Computed values

- ZrTiGe (I4/mmm), (001) surface, 7.4 Å film: GGA-PBEsol work function 3.29 eV
- TiNi2Cu(100) surface (Pmmn), slab thickness = 8.3 Å: r²SCAN calculated band gap 0.00 eV
- La2NbO5 (I4/m), neutral F interstitial, calculated in a cell of 32 atoms: r²SCAN calculated energy of the lowest unoccupied state relative to the highest occupied state 0.000 eV
- Rb4KI5 (Immm), neutral I monovacancy (site 3 of 3), calculated in a cell of 30 atoms: r²SCAN+D4 total spin moment per cell 1 μ_B, maximum local spin moment 0.025 μ_B
- Sr4STe2Se (Cmmm): HSE a 9.123 Å, lattice constant b 12.90 Å, lattice constant c 4.560 Å, D_calc 4.434 g/cm³, average nearest-neighbour interatomic distance 3.203 Å, mean nearest-neighbour (NN) distance of selenium for a coordination number of 6 3.263 Å
- NbPo2H (R3m), freestanding sheet, number of layers: 1: HSE06+D3 calculated band gap 1.53 eV
- CdFe2O4 (I41/amd): PBEsol+SOC maximum local spin moment 3.740 μ_B, largest orbital moment magnitude on any atom 0.033 μ_B
- W2Se3Te (Pmm2), neutral Se self-interstitial, 24-atom cell, chemical potentials of the pure elements: optB88-vdW (remark: doubtful: it includes the strain energy of another functional's geometry) E_f 3.15 eV
- Sc2CSe (R3m), (11-20) surface, 5.6 Å film: GGA-PBEsol calculated band gap 0.72 eV
- MgMn6Sn6 (P6/mmm): PBEsol+DMFT highest long-lived on-site d-electron moment in the paramagnetic (PM) phase 2.465 μ_B, largest instantaneous d-shell moment m_inst 2.917 μ_B
- ramsdellite TiO2 (Pnma): HSE (remark: doubtful: it includes the strain energy of another functional's geometry) formation energy -3.20 eV atom⁻¹ [lab value: TiO2 (rutile, P42/mnm): formation enthalpy -945 kJ/mol, or -3.26 eV/atom (298.15 K)]
- Y8Si3PTe4 (R-3m), neutral Si interstitial, 32-atom cell: LDA N(E) within ~0.4 eV of E_F 0.305 states/eV per atom
- BeHg5Te6(010) surface (Cm), slab thickness = 20.2 Å: LDA ionisation energy 5.02 eV
- potassium hexafluoroiridate(V) (R-3m), (11-20) surface plane, slab thickness = 3.8 Å: HSE ionisation energy 8.24 eV
- La2RhPdGe4 (Amm2), (110) surface, 6.2 Å film: GGA-PBEsol surface formation energy 1.22 J/m^2
- NiRhF6 (R-3), neutral F monovacancy, calculated in a cell of 32 atoms: r²SCAN+rVV10 total spin moment per cell 11 μ_B, maximum local spin moment 1.820 μ_B
- BaPt2Cu3 (P6/mmm): GGA-PBEsol average volume per atom 17.3 Å³/atom
- AlZn15S10Te6 (P1): AM05 (remark: doubtful) maximum local spin moment 0.018 μ_B
- SrCuGaSi2(100) surface (I-4m2), slab thickness = 8.5 Å: MACE-MPA-0 (machine-learned potential) surface formation energy 0.77 J/m^2
- Sr4Mg5La (P4/mmm): GGA-PBEsol bulk modulus K 24 GPa
- 2H-copper(I) aluminate, Pb dopant on an Al site, with 12.5% lead: SOGGA (remark: doubtful) total spin moment per cell 0.127 μ_B, maximum local spin moment 0.028 μ_B
- AcScTeO6 (P312), neutral Sc self-interstitial, calculated in a cell of 27 atoms: GGA-PBEsol calculated width of the largest electronic gap close to E_F 1.272 eV, calculated energy of the lowest unoccupied state relative to the highest occupied state 0.133 eV
- B4CO4, (110)-oriented film, ~12 Å thick, indexed on the ordered crystal's axes: MVS ionisation energy 7.39 eV
- CsVI3 (P6_3/mmc), neutral vanadium monovacancy, 30-atom cell, chemical potentials of the pure elements: HSE (remark: not the ground state) E_f 3.26 eV